Computed values

We ran r2SCAN+rVV10 on rescaled r2SCAN geometries on the point defect P$_{\mathrm{i}}$ in MoSi$_2$ in I4/mmm (alternative low-energy site, P coordinated by 4 Si and 3 Mo, 0.73 Å from the nearest ideal Si position, with host Si displaced off-lattice) (remark: not checked against measurements) and found that its ΔE without ZPE vs. the lowest-energy r2SCAN site (P next to 4 Si and 4 Mo) is 0.04 eV.
When an ordered monolayer of the carboxylic acid C9H18O2 (R-COOH → RCOO* + ½ H2, R = octyl) on bare Rh(111) substrate is calculated with BEEF-vdW on rev-vdW-DF2 geometries (remark: not checked against measurements; a small difference, which magnifies errors), the ΔE per added molecule (4.02 → 4.60 molecules/nm², ΔE < 0 favorable) is -0.3 eV and the ΔE per added molecule (4.60 → 5.36 molecules/nm², ΔE < 0 favorable) is -1.7 eV.
We ran r2SCAN+rVV10 on β-Si$_3$N$_4$(10$\bar{1}$0) with 4.5 NH$_2$ and 4.5 NH per nm², after F-for-NH$_2$ exchange at 3.0 per nm² (periodic surface cell, 1.32 nm² in area) (remark: from a provisional projection) and found that its mean ICOHP of the intact Si–N back bonds before modification, for surface Si bonded to 1 F of the added atoms is -8.15 eV and its average Si-N back-bond ICOHP after surface modification (unbroken bonds, surface Si with 1 added F) is -8.49 eV.
We ran RPBE//rev-vdW-DF2 on N$_2$H$_4$(ads) on Mo(110) with an initial acetylacetonate coverage of 2.3 per nm² (1.75 nm² cell, acac: acetylacetonate) (remark: the same calculation in rev-vdW-DF2 missed its lab check on clean surfaces; the layer has a lower arrangement that the search missed; the clean surface's cell may differ in width) and found that its change in adsorption energy relative to the clean surface (positive = weaker binding) is 0.32 eV.
When EtSH adsorbed on chlorinated α-Al2O3(0001), with 5.1 terminal Cl and 5.1 bridging OH per nm² (coverage 0.73 × 10¹⁴ cm⁻², molecular state) is calculated with r2SCAN+rVV10, the total Bader charge summed over the adsorbate atoms, net of nuclear charge is 0.08 e and the E$_{vac}$(after adsorption) − E$_{vac}$(before adsorption) is -0.65 eV.
We ran PBEsol ΔSCF on r2SCAN+rVV10 geometries on a C atom (bonded to N and 2 C; C-N 1.35 Å, C-C 1.40 to 1.41 Å) of intact adsorbed benzotriazole on hydroxylated monoclinic ZrO2(-111), with 4.5 bridging OH per nm² (coverage 0.75 per nm²) (remark: not checked against measurements; at best metastable, as a reacted form is lower; a bond of the surface opens) and found that its core-level C 1s binding-energy shift (relative to C bonded to N and 2 C in gaseous benzotriazole, 1.36, 1.39 and 1.41 Å from its heavy neighbours) is -0.89 eV.
We ran RPBE//rev-vdW-DF2 on the reaction Cu(dmap)* → Cu* + dmap* on Al/Cu-terminated θ-CuAl2(101) (dmap: 1-dimethylamino-2-propoxide) (remark: this method puts whole depositions too far uphill) and found that its surface reaction energy ΔE, each adsorbate in its own cell is -0.08 eV.
We ran RPBE on H interstitial transport along the (110) twin in MnP-structured NiSi (remark: not checked against measurements) and found that its defect segregation energy, E$_{seg}$, from the NiSi bulk to the boundary (negative for attraction) is -0.08 eV.
We ran r2SCAN on r2SCAN+rVV10 geometries on the reaction Si-C + H2S → Si-SH + H-C of one molecule with one Si-C bond in CH$_2$-bridged OSG (SiCOH) with CH$_2$ at 25% of the bridging sites (modeled as Si$_{32}$C$_{16}$O$_{48}$H$_{32}$) (1.87 Å bond selected for a low-energy activated complex, first shell of 2 O and 2 C for the attacked Si, 2 H and 2 Si for the leaving C, Si–C–neighbor angles 109°, 110°, 111°) (remark: not checked against measurements; the glass is a bond-switching model) and found that its encounter complex energy relative to the infinitely separated molecule and glass is -0.30 eV.
We ran HISS on an added O atom at a regular Si-Si bond near the SiO$_2$/Si(001) interface (at a depth of 0.2 Å in amorphous SiO$_2$ from interface 2) (remark: one site in one model; not checked against measurements) and found that its energy required to remove the O atom to a free neutral atom at fixed defect charge 0 is 6.90 eV, its O detachment energy to a free atom (electron chemical potential at the Si valence band top, positive if bound) is 6.90 eV, its energy required to remove O as a free atom with E$_F$ at the center of the Si bandgap is 6.90 eV and its oxygen binding energy referenced to the free atom for a Fermi level at the silicon conduction band edge (positive when bound) is 6.90 eV.
We ran r2SCAN+rVV10 on the band of the O-H stretch of weakly hydrogen-bonded OH bonded to Si (the lower in wavenumber of 2 such; one mode per cell) at the reacting site after the step O-SiMe3* + AlMe3 → O-AlMe2* + SiMe4 (earlier: SiMe3(NMe2) binds at O-H and loses NMe2 as HNMe2) on Q³ α-cristobalite SiO$_2$(101) surface (4.9 SiOH nm⁻²) (computational cell 1.6 nm² in area) (remark: such values missed their lab check in r2SCAN+rVV10; the product may have lower forms) and found that its band position (harmonic approximation) is 3724 cm⁻¹ and its harmonic wavenumber after deuteration (H → D) is 2713 cm⁻¹.
When the (Zn$_{\mathrm{Al}}$ + V$_{\mathrm{N}}$) complex in AlN (net charge -2 e) is calculated with r2SCAN (remark: such values missed their lab check, which had only other elements), the initial-state Al 2p core-level shift ΔE$_B$ with respect to the perfect crystal for the atom at 2.1 Å from the defect centre is -1.09 eV, the initial-state Al 2p core-level shift ΔE$_B$ with respect to the perfect crystal for the atom at 2.2 Å from the defect centre is -0.99 eV, the initial-state Al 2p core-level shift ΔE$_B$ with respect to the perfect crystal for the atom at 2.3 Å from the defect centre is -1.01 eV, the initial-state Al 2p core-level shift ΔE$_B$ with respect to the perfect crystal for the atom at 3.0 Å from the defect centre is -1.09 eV, the initial-state Al 2p core-level binding-energy shift relative to the perfect crystal, averaged over 2 atoms 3.2 Å from the defect center is -1.03 eV and the initial-state Al 2p core-level shift ΔE$_B$ with respect to the perfect crystal for the atom at 3.3 Å from the defect centre is -1.04 eV.
We ran HSE06 ΔSCF on a Ge atom (bonded to 4 O at 1.72 to 1.89 Å; 2.3 Å from the defect's centre; 2.2 Å into the amorphous GeO2 from the interface) at interstitial H (charge +1; 0.1 Å into the amorphous GeO2 from the interface) in a stack of GeO$_2$/Ge(001) interface (remark: atoms' shifts narrowly missed their lab check; one small model of the interface; includes this model's interface dipole) and found that its Ge 2p binding energy shift with respect to the average in the interior of defect-free germanium is 3.12 eV.
When a Ga atom (neighbours O at 1.87, 1.88, 1.89 and 2.05 Å; H at 1.74 Å; nearest metal In at 3.02 Å; 1.74 Å from the defect) at an O vacancy holding two H (charge 0; as two H on metals; the missing O was bonded to 1 In and 2 Ga; nearest metals Ga at 2.0 Å, In at 2.0 Å, Ga at 2.4 Å, Ga at 3.0 Å and Ga at 3.2 Å) in amorphous In-Ga oxide (In:Ga = 1:5) is calculated with LAK ΔSCF on r2SCAN geometries (remark: not checked against measurements; a learned potential made the glass), the Ga 2p binding energy relative to the average for gallium in the defect-free film is -0.19 eV.
When Ni$_3$Si in Pm$\bar{3}$m (Cu3Au-type (L1_2), tensile loading in the [111] direction, zero transverse and shear stresses) is calculated with r2SCAN (remark: past the first instability in r2SCAN), the minimum phonon frequency over q-points commensurate with a small supercell at a tensile strain of 10% (excluding acoustic modes at Γ, imaginary given as negative) is -1.12 THz and the minimum phonon frequency over q-points commensurate with a small supercell at a tensile strain of 17.5% (excluding acoustic modes at Γ, imaginary given as negative) is -4.44 THz.
When the point defect As$_{\mathrm{i}}$ in rhombohedral AlLaO$_3$ is calculated with DD-RSH-CAM (remark: a lower state may be missing; the guest may have taken a host atom's site; not converged with the cell's size; r2SCAN misplaces the host's 4f levels; the host's gap may be too wide; this method missed its lab check), the trap level E$_t$ − E$_v$ (1−/3−) is 5.06 eV and the trap depth E$_c$ − E$_t$ (1−/3−) is 1.36 eV.